Simulation summary

When AuPtBa$_2$As$_2$ (P$\bar{6}$m2) is calculated with PET-MAD-S 1.6 (machine-learned potential), the V/N is 26.7 Å³/atom.